{"formula": "surface step Ta(CH₃)₃Cl₂* + Al(CH₃)₂* → Ta(CH₃)₃Cl* + Al(CH₃)₂Cl* on the aluminum-terminated (110) face of Al₃Ta", "xc": "harmonic transition-state theory on RPBE//rev-vdW-DF2", "remark": "only an estimate, as no saddle converged", "log10 of the site-normalized backward rate constant in s⁻¹ at unit coverages, 300 °C": -0.5}
{"formula": "scission of SiCl₃N(CH₃)₂* into SiCl₂N(CH₃)₂* and Cl* on the (011) face of PtSi terminated by Si (axes b < a < c)", "xc": "harmonic transition-state theory on RPBE//rev-vdW-DF2", "log10 of the site-normalized backward rate constant in s⁻¹ at unit coverages, 300 °C": -6.9, "log10 γ at 300 °C, γ = reaction probability per gas-surface collision": -16.6}
{"formula": "scission of surface-bound Al(CH₃)₃F into surface-bound Al(CH₃)₂F and CH₃ on Rh(111)", "xc": "harmonic transition-state theory on r2SCAN+rVV10//rev-vdW-DF2", "remark": "the same calculation in rev-vdW-DF2 missed its lab check on barriers; the path may not begin at the reactant's pose; DFT didn't follow the whole path; the slab's lower magnetic state isn't used", "log10 of the site-normalized backward rate constant in s⁻¹ at unit coverages, 300 °C": -3.1}
{"formula": "dissociation step CN(a) → C(a) + N(a) on Mo(110) with a pre-existing adlayer of 10.7 O atoms per nm²", "case": "surface cell area 1.12 nm²", "xc": "harmonic transition-state theory on RPBE//rev-vdW-DF2", "remark": "the layer rearranges into a higher form than its reference, and a lower one may exist; the layer has a lower arrangement that the search missed; the barrier may be far too high, as the path may not begin at the reactant's lowest pose; the surface itself rearranges", "log10 of the site-normalized backward rate constant in s⁻¹ at unit coverages, 300 °C": -8.0}
{"formula": "reaction cyclo[CH(SiH3)CHCHCHCH]* → (Cp)* + SiH3* on Sc/Si-terminated ScSi(010) (axes c < a < b)", "xc": "harmonic transition-state theory on RPBE//rev-vdW-DF2", "log10 of the site-normalized backward rate constant in s⁻¹ at unit coverages, 300 °C": -0.5, "log10 γ at 300 °C, γ = reaction probability per gas-surface collision": -0.4}
{"formula": "elementary step SiFI₃* → SiFI₂* + I* on Si-terminated MoSi₂(101̄1) (hexagonal phase)", "xc": "harmonic transition-state theory on rev-vdW-DF2", "remark": "this method missed its lab check on barriers; an adsorbate has partly split; the surface itself rearranges", "log10 of the site-normalized backward rate constant in s⁻¹ at unit coverages, 300 °C": -4.8}
{"formula": "surface reaction NbF(ads) → Nb(ads) + F(ads) on Si-terminated NbSi₂(101̄2)", "xc": "harmonic transition-state theory on r2SCAN+rVV10//rev-vdW-DF2", "remark": "the same calculation in rev-vdW-DF2 missed its lab check on barriers; the surface itself rearranges; the saddle has no imaginary mode on a rigid slab; an earlier saddle may be higher", "log10 of the site-normalized backward rate constant in s⁻¹ at unit coverages, 300 °C": 10.8}
{"formula": "the reaction Mo(NH2)Cl* → Mo(NH2)* + Cl* on Mo/N-terminated β-Mo2N(001)", "xc": "harmonic transition-state theory on rev-vdW-DF2", "remark": "this method missed its lab check on barriers", "log10 of the site-normalized backward rate constant in s⁻¹ at unit coverages, 300 °C": 12.0}
{"formula": "decomposition of adsorbed SiI₂CH₂CHCH₂ to adsorbed CH₂CHCH₂ and adsorbed SiI₂ on Co/Si-terminated CoSi(100)", "xc": "harmonic transition-state theory on r2SCAN+rVV10//rev-vdW-DF2", "remark": "the same calculation in rev-vdW-DF2 missed its lab check on barriers; close to its periodic image, so may depend on the cell's size; the slab's lower magnetic state isn't used", "log10 of the site-normalized backward rate constant in s⁻¹ at unit coverages, 300 °C": 2.4}
{"formula": "the reaction Ti(CH3CH(CH2)CH3)CpCl2* + H* → TiCpCl2* + CH3CH(CH3)CH3* on Al-terminated Al3Ti(110)", "xc": "harmonic transition-state theory on r2SCAN+rVV10//rev-vdW-DF2", "remark": "the same calculation in rev-vdW-DF2 missed its lab check on barriers; may include the slab's own magnetism", "log10 of the site-normalized backward rate constant in s⁻¹ at unit coverages, 300 °C": -8.5}
{"formula": "the reaction CH3CCH* → CH3CC* + H* on Al-terminated RuAl(100)", "xc": "harmonic transition-state theory on optB88-vdW//rev-vdW-DF2", "remark": "the same calculation in rev-vdW-DF2 missed its lab check on barriers", "log10 of the site-normalized backward rate constant in s⁻¹ at unit coverages, 300 °C": 7.9, "log10 γ at 300 °C, γ = reaction probability per gas-surface collision": 0.0}
{"formula": "surface reaction SiClI* → SiI* + Cl* on the Ni-terminated δ-Ni₂Si(100) surface (axes b < a < c)", "xc": "harmonic transition-state theory on RPBE//rev-vdW-DF2", "remark": "a bond is so stretched that an adsorbate may be little more than its pieces", "log10 of the site-normalized backward rate constant in s⁻¹ at unit coverages, 300 °C": 8.8}
{"formula": "I* + Si₃H₈* → HI* + SiH₃SiH₂SiH₂* on Si-terminated TaSi₂(101̄2)", "xc": "harmonic transition-state theory on rev-vdW-DF2", "remark": "this method missed its lab check on barriers; only an estimate, as no saddle converged", "log10 of the site-normalized backward rate constant in s⁻¹ at unit coverages, 300 °C": 9.9}
{"formula": "CH₃O* → CH₃* + O* on the Si-terminated C54-TiSi₂(111) surface", "xc": "harmonic transition-state theory on rev-vdW-DF2", "remark": "this method missed its lab check on barriers; a lower minimum than the products' lies just after the saddle", "log10 of the site-normalized backward rate constant in s⁻¹ at unit coverages, 300 °C": -6.7}
{"formula": "the reaction cyclo[CH(SiI2)CHCHCHCH]* → (Cp)* + SiI2* on Ni/Si-terminated NiSi(111)", "xc": "harmonic transition-state theory on r2SCAN+rVV10//rev-vdW-DF2", "remark": "the same calculation in rev-vdW-DF2 missed its lab check on barriers; the surface itself rearranges; a bond is so stretched that an adsorbate may be little more than its pieces", "log10 of the site-normalized backward rate constant in s⁻¹ at unit coverages, 300 °C": 1.8}
{"formula": "O₃* dissociation to O₂* + O* on O/Ir(111) with an initial coverage of 9.7 O atoms/nm²", "case": "surface cell area 1.03 nm²", "xc": "harmonic transition-state theory on rev-vdW-DF2", "remark": "this method missed its lab check on clean surfaces' barriers; the layer rearranges into a higher form than its reference, and a lower one may exist; the search may have missed a lower arrangement of the layer; the barrier may be too low, as DFT didn't follow the whole path", "log10 of the site-normalized backward rate constant in s⁻¹ at unit coverages, 300 °C": 4.4, "log10 of the reactive sticking coefficient at 300 °C, neglecting site blocking by the layer": 0.0}
{"formula": "elementary reaction AlH(CH₃)₂* → AlH(CH₃)* + CH₃* on the Al-terminated (001) surface of θ-phase CuAl₂ with copper preadsorbed at 21.9 atoms/nm²", "case": "surface cell area 1.46 nm²", "xc": "harmonic transition-state theory on r2SCAN+rVV10//rev-vdW-DF2", "remark": "the same calculation in rev-vdW-DF2 missed its lab check on clean surfaces' barriers; the surface itself rearranges; a bond is so stretched that an adsorbate may be little more than its pieces; the layer rearranges into a lower form than its reference; an adsorbed state may be short-lived; the layer has a lower arrangement that the search missed; counts from the reactant's rearranged layer; the top may be too high, as its layer is in a higher form than the reactant's; the layer is metastable", "log10 of the site-normalized backward rate constant in s⁻¹ at unit coverages, 300 °C": 10.5}
{"formula": "*SiHOH → *SiOH + *H over Ru(0001)", "xc": "harmonic transition-state theory on optB88-vdW//rev-vdW-DF2", "remark": "the same calculation in rev-vdW-DF2 missed its lab check on barriers; no saddle was found on the path", "log10 of the site-normalized backward rate constant in s⁻¹ at unit coverages, 300 °C": 11.3}
{"formula": "Me-amd loss from adsorbed Al(Me-amd)(CH₃)₂, giving Al(CH₃)₂* + Me-amd*, on Al/Co-terminated CoAl(110)", "case": "Me-amd: N,N'-dimethylacetamidinate", "xc": "harmonic transition-state theory on optB88-vdW//rev-vdW-DF2", "remark": "the same calculation in rev-vdW-DF2 missed its lab check on barriers; the barrier may be far too high, as the path may not begin at the reactant's lowest pose", "log10 of the site-normalized backward rate constant in s⁻¹ at unit coverages, 300 °C": 8.1, "log10 γ at 300 °C, γ = reaction probability per gas-surface collision": 0.0}
{"formula": "reaction Al(Me-amd)(CH3)2* → Al(CH3)2* + Me-amd* on Ni(111)", "case": "Me-amd: N,N'-dimethylacetamidinate", "xc": "harmonic transition-state theory on RPBE//rev-vdW-DF2", "log10 of the site-normalized backward rate constant in s⁻¹ at unit coverages, 300 °C": 9.0, "log10 γ at 300 °C, γ = reaction probability per gas-surface collision": -15.1}
{"formula": "splitting of surface-bound SiI₃N(C(CH₃)(NCH(CH₃)₂))(CH(CH₃)₂) into surface-bound SiI₃ and N,N'-diisopropylacetamidinate fragments on the Si-terminated (111) face of CoSi₂", "case": "iPr-amd: N,N'-diisopropylacetamidinate", "xc": "harmonic transition-state theory on rev-vdW-DF2", "remark": "this method missed its lab check on barriers", "log10 of the site-normalized backward rate constant in s⁻¹ at unit coverages, 300 °C": -21.2, "log10 γ at 300 °C, γ = reaction probability per gas-surface collision": -20.9}
{"formula": "the reaction WI2* → WI* + I* on W(110)", "xc": "harmonic transition-state theory on rev-vdW-DF2", "remark": "this method missed its lab check on barriers; a pose with a barely broken bond is lower; a lower minimum than the products' lies just after the saddle; the path may not begin at the reactant's pose", "log10 of the site-normalized backward rate constant in s⁻¹ at unit coverages, 300 °C": 10.8}
{"formula": "SiH₃I* → SiH₃* + I* on Si/Ti-terminated Ti₅Si₃(0001)", "xc": "harmonic transition-state theory on r2SCAN+rVV10//rev-vdW-DF2", "remark": "the same calculation in rev-vdW-DF2 missed its lab check on barriers; run without spin, with rev-vdW-DF2's change with spin added; the program warned about an electronic state; it probably has a faster way to split", "log10 of the site-normalized backward rate constant in s⁻¹ at unit coverages, 300 °C": -6.1, "log10 γ at 300 °C, γ = reaction probability per gas-surface collision": 0.0}
{"formula": "the reaction Si2H6* + Cl* → SiH3SiH2* + HCl* on Si-terminated MnP-type RhSi(011) (axes b < a < c)", "xc": "harmonic transition-state theory on r2SCAN+rVV10//rev-vdW-DF2", "remark": "the same calculation in rev-vdW-DF2 missed its lab check on barriers; an adsorbate has partly split; further bonds break past the saddle", "log10 of the site-normalized backward rate constant in s⁻¹ at unit coverages, 300 °C": 5.0}